Simulation summary

Formula	Space group	System	Functional	Result
tetragonal MgSn2O3	P4/nmm	-	rev-vdW-DF2	crystallographic density D_x 4.863 g/cc; mean nearest-neighbor separation 2.165 Å; lattice constant a 3.916 Å; cell parameter along the c axis 13.80 Å; mean distance between the magnesium site and the 4 closest atoms 1.965 Å
monoclinic Ni3PtGe2Si2	Pm	-	SevenNet-0 (machine-learned potential)	mean atomic volume 13.7 Å3/atom
ZrVN2	P-6m2	-	DFT (PBE)	D(E) averaged from about 0.2 eV below to about 0.2 eV above E_F 0.652 states/eV per atom; Fermi-surface average of v_F 3.522 10⁵ m/s; Drude plasma energy ħω_p averaged over directions 4.524 eV; Drude plasma frequency for light polarized in the basal plane 3.677 eV; Drude plasma energy ħω_p along the c axis 5.861 eV; mean ρ_0 × λ over crystal directions 9.453 10⁻¹⁶ Ω m²
orthorhombic VTi3O8	Cmmm	(100) in-plane biaxial strain of +2.4%	MACE-MPA-0 (machine-learned potential)	energy difference ΔE with respect to the unstrained lattice 18.75 meV per atom; mean in-plane stress (negative in compression) 11.23 GPa